Computed values

At the r2SCAN+rVV10 level, CsLi2Cl3 (space group Pbcn) shows an energy offset between the first and second valence bands of 0.00 eV.

At the DFT (r2SCAN) level, AgCa$_{4}$Sn$_{3}$ (space group P4/mmm) shows a formation energy per atom of -0.6 eV/atom.

At the DFT (r2SCAN) level, Ag$_{2}$F$_{2}$GeO$_{2}$ (space group C2/m) shows an Ag 4d orbital occupancy per atom of 9.9, a mean energy of the filled silver 4d states measured from the valence band edge of -1.64 eV, a Ge 4s orbital occupancy per atom of 0.6, a mean energy of the filled germanium 4s states measured from the valence band edge of -7.98 eV, a Ge 4p orbital occupancy per atom of 0.9 and a mean energy of the filled germanium 4p states measured from the valence band edge of -5.09 eV.

According to r2SCAN+rVV10, Ag$_{2}$Br$_{4}$Ge (space group Fdd2) has a CBM effective mass of 0.43 m_e.

According to r2SCAN+U, Eu2MgH6 (space group P-3m1) has a site-averaged Eu spin moment (incl. induced contributions) of 7 μB.

According to r2SCAN+U, Cr2(PO4)(P2O7) (space group C2/c) has a C$_{46}$ of -21.9 GPa.

At the DFT (r2SCAN) level, Ge$_{6}$La$_{2}$Zn$_{3}$ (space group Cmcm) shows a ρλ along the worst axis of 102 ×10⁻¹⁶ Ω m².

According to r2SCAN + spin-orbit coupling, C$_{16}$H$_{10}$HgN$_{4}$S$_{4}$ (space group C2) has a valence-band spin-splitting energy of 5 meV, a conduction-band spin splitting of 1 meV and a conduction-band spin-splitting coefficient α of 0.13 eV Å.

At the hybrid DFT (HSE06) level, murdochite-type MnNi$_{6}$O$_{8}$ shows a calculated energy gap of 3.4 eV.

At the DFT (r2SCAN) level, Ba$_{2}$CaN$_{4}$Os (space group Pmmn) shows a magnitude of the Ca quadrupole coupling constant of 1.65 MHz and a position of the highest-frequency peak in the calcium NQR spectrum of 0.329 MHz.

According to DFT (r2SCAN), BaIrF$_{6}$ (barium hexafluoroiridate(IV)) (space group R$\bar{3}$) has a C$_{15}$ of -1.0 GPa.

At the DFT (r2SCAN) level, Pd3Pt5 (space group P4/mmm) (remark: metallic, and in good metals electrons carry most of the heat) shows a K/G of 3.71, a speed of sound (longitudinal) of 4.22 km/s, a sound velocity v$_{T}$ (shear mode) of 1.88 km/s, a Debye velocity of 2.12 km/s, a characteristic Debye temperature Θ of 255 K and an amorphous limit of the lattice thermal conductivity of 0.72 W/m·K.

According to DFT (r2SCAN), kesterite copper cobalt tin selenide has a hole eff. mass (ab plane) of 0.85 m_e and a hole effective mass along the c axis of 0.56 m_e.

According to DFT (r2SCAN), B$_{2}$InRh$_{5}$Sc$_{2}$ (space group P4/mbm) has a Sc 3d partial density of states at the Fermi level per eV per Sc atom of 0.28, a Rh 4d partial density of states at the Fermi level per eV per Rh atom of 0.23, an In 5s partial density of states at the Fermi level per eV per In atom of 0.011, an In 5p partial density of states at the Fermi level per eV per In atom of 0.16 and a B 2p partial density of states at the Fermi level per eV per B atom of 0.14.

According to DFT (r2SCAN), rock-salt potassium hydride has a formation energy per atom of -0.3 eV/atom. Measurements on it find a formation enthalpy of -58 kJ/mol (298 K, calorimetry).

According to DFT (r2SCAN), BaCINO (space group Pnma) has a rigidity modulus of 14.3 GPa, a Young modulus of 36.9 GPa, a Poisson ratio of 0.29, a mass density of 4.26 g cm⁻³, a bulk modulus B of 29.5 GPa and a universal anisotropy index (5G_V/G$_{R}$ + K$_{V}$/K$_{R}$ − 6) of 0.07.

At the DFT (r2SCAN) level, GaPt$_{8}$ (space group I4/mmm) shows a bulk modulus K of 260 GPa.

At the r2SCAN+rVV10 level, C$_{17}$H$_{12}$BrN$_{3}$O$_{6}$ (space group P$\bar{1}$) shows an average Bader volume per C atom of 9.9 Å3, an average Bader volume per H atom of 6.0 Å3, an average Bader volume per O atom of 16.2 Å3, an average Bader volume per N atom of 6.9 Å3 and an average Bader volume per Br atom of 36.0 Å3.

According to DFT (r2SCAN), FeGa$_{2}$Ir$_{4}$Zn (space group P4/mmm) has a d$_{NN}$(Fe–Ir) of 2.60 Å, a d$_{NN}$(Ir–Ga) of 2.60 Å and a d$_{NN}$(Ir–Zn) of 2.61 Å.

According to DFT (r2SCAN), BC$_{3}$V$_{6}$ (space group P2$_{1}$/m) has an atomic volume of 10 Å³ per atom.

According to hybrid DFT (HSE06), Gd$_{2}$S$_{6}$Y$_{3}$ (space group C2/m) has a calculated energy gap of 0.0 eV.

At the DFT (r2SCAN) level, HfPd$_{6}$Sc$_{5}$ (space group Immm) (remark: metallic, and in good metals electrons carry most of the heat) shows a K/G of 3.30, a speed of sound (longitudinal) of 4.67 km/s, a sound velocity v$_{T}$ (shear mode) of 2.17 km/s, a Debye velocity of 2.44 km/s, a characteristic Debye temperature Θ of 277 K and an amorphous limit of the lattice thermal conductivity of 0.73 W/m·K.

According to DFT (r2SCAN), B$_{3}$LaMgO$_{7}$ (space group Cmme) has a C$_{11}$ of 376 GPa, a C$_{12}$ of 132 GPa, a C$_{13}$ of 86.5 GPa, a C$_{22}$ of 446 GPa, a C$_{23}$ of 86.1 GPa and a C$_{33}$ of 363 GPa.

At the r2SCAN shifted to the HSE06 gap level, IKO$_{6}$Rh (space group P312) shows a calculated absorption edge offset above E$_{g}$ of 0.05 eV, an E$_{onset}$ (direct absorption, α = 10/μm) of 2.11 eV, a direct absorption coefficient at 589 nm of 9.6 per μm and an ideal solar cell efficiency η (thickness L = 0.5 μm, direct absorption) of 21.3 %.